Calculated properties

Task: estimate the DFT (r2SCAN) result for Cu3 Se4 Ti1 in P-43m.
Answer: mean Bader effective charge Q_B of Cu 0.39 e, mean Bader effective charge Q_B of Ti 1.58 e and mean Bader effective charge Q_B of Se -0.69 e

Q: What does DFT (r2SCAN) give for Ca3Mg7Cu2 in R-3m?
A: The mean Bader effective charge Q_B of Ca is 1.28 e, the mean Bader effective charge Q_B of Mg is 0.40 e and the mean Bader effective charge Q_B of Cu is -3.33 e.